Computed values

| formula | symmetry | method | density of states within about 0.4 eV of the Fermi energy [states/eV per atom] |
|---|---|---|---|
| trigonal RuCu3Al6 | P3m1 | OFR2 | 0.219 |
| tetragonal Pd5BiAs | P4/mmm | DFT (r2SCAN) | 0.505 |